First-principles data

We ran r2SCAN+rVV10 on YAgAl$_2$ (space group C2/m, No. 12) and found that its density of states within about 0.4 eV of the Fermi level is 0.483 states/eV per atom.
When In substituting for Zn (site 1 of 3) in Ca2PdZn4Si3 (space group P-4m2) (1 in 12) is calculated with r2SCAN+rVV10, the density of states within about 0.4 eV of the Fermi level is 0.284 states/eV per atom.
When AuIn$_2$Sn$_2$Sb (space group R$\bar{3}$m, No. 166) is calculated with DFT-HSE06 (remark: doubtful), the density of states within about 0.4 eV of the Fermi level is 0.442 states/eV per atom.
When Y$_2$Rh$_3$Si (space group P6$_3$/mmc, No. 194) is calculated with SG4, the density of states within about 0.4 eV of the Fermi level is 0.513 states/eV per atom.
We ran DFT-PBEsol on a neutral Ir vacancy (14-fold site) in Ir$_3$RhIn$_4$ (space group I4/mmm, No. 139) (periodic cell with 32 atoms) and found that its density of states within about 0.4 eV of the Fermi level is 0.475 states/eV per atom.
We ran DFT-HSE06 on Ba incorporated on the La sublattice in LaYIrZn (space group F$\bar{4}$3m, No. 216) (sublattice concentration 1/8) and found that its density of states within about 0.4 eV of the Fermi level is 0.460 states/eV per atom.
When Ti$_3$Cu$_2$AgS$_8$ (space group R$\bar{3}$m, No. 166) is calculated with DFT (LDA), the density of states within about 0.4 eV of the Fermi level is 0.409 states/eV per atom and the energy of mixing from Ti3Cu3S8 and Ti3Ag3S8 in the R-3m structure is -2.753 meV/atom.
We ran DFT-PBEsol on VCr$_3$Mo$_2$Ge$_2$ (space group C2, No. 5) and found that its density of states within about 0.4 eV of the Fermi level is 0.644 states/eV per atom and its energy of mixing from Cr3Mo3Ge2 and V3Cr3Ge2 in the R32 structure is -2.830 meV/atom.